Simulation summary

r2SCAN+D3(BJ) predicts that a neutral native tin interstitial (Sn_i) in orthorhombic Sr5Sn3 in Fmmm (Sn-rich limit, 32-atom supercell) has a defect formation enthalpy ΔH_f of 0.40 eV.

HSE06 predicts that the (010) surface of orthorhombic Fe2Pt3 in Fdd2 (6.5 Å thin film) has an electron work function of 4.64 eV.

r2SCAN+rVV10 predicts that neutral nickel on the aluminum site (NiAl) (next to 2 Al, 8 Cu and 2 Ti) in orthorhombic TiNiCu4Al2 in Pmmm (32-atom host supercell, chemical potentials taken from the elemental phases) has a defect formation enthalpy ΔH_f of 0.05 eV.

optB88-vdW gives tetragonal PdAu17In9 in I4mm a DOS within ~0.4 eV of E_F of 0.326 states/eV per atom.